DFT results

1. Mg3La3AuIn2 (P-62m), (10-10)-oriented surface, 6.6 Å film: HSE03 calculated band gap 0.00 eV